DFT results

CdInAlO4 [R3m, no. 160] was studied in PBE+D3, where its reciprocal of the direction-averaged inverse hole effective mass equals 2.686 m₀.
ordered Sn0.25Si0.25Ge0.5O2 [Imm2, no. 44] was studied in TPSS, where its reciprocal of the direction-averaged inverse hole effective mass equals 1.334 m₀ and its alloy formation enthalpy from the I41md parent compounds SiGeO4 and SnGeO4 equals 37.96 meV/atom.
KLaZrTiO6 [I-4, no. 82] was studied in MS2 (remark: doubtful), where its reciprocal of the direction-averaged inverse hole effective mass equals 1.291 m₀.
Within PBE+D3, Mg2Zn3CdO6 [Cm, no. 8] is found to have a reciprocal of the direction-averaged inverse hole effective mass of 0.738 m₀ and an alloy formation enthalpy from the Cm parent compounds MgZn2O3 and MgCd2O3 of 6.760 meV/atom.
Within LDA, ordered ZnTe0.25Se0.75 [P-43m, no. 215] is found to have a reciprocal of the direction-averaged inverse hole effective mass of 0.184 m₀.
Sn2SiHfO8 [Pmmm, no. 47] was studied in PBE, where its reciprocal of the direction-averaged inverse hole effective mass equals 2.046 m₀.
PbSbAsO6 [P312, no. 149] was studied in PBE, where its reciprocal of the direction-averaged inverse hole effective mass equals 0.675 m₀, its Hill-averaged shear modulus GH equals 47.47 GPa, its polycrystalline Young's modulus (Hill) equals 123.4 GPa, its Γ-point frequency of the computational cell's topmost phonon branch equals 653.5 1/cm, its alloy formation enthalpy from the P-31m parent compounds PbSb2O6 and PbAs2O6 equals 12.95 meV/atom and its νH equals 0.300.
Within PBEsol, ordered Ge0.25Sn0.25Si0.5O2 [P3, no. 143] (remark: doubtful) is found to have a reciprocal of the direction-averaged inverse hole effective mass of 3.111 m₀.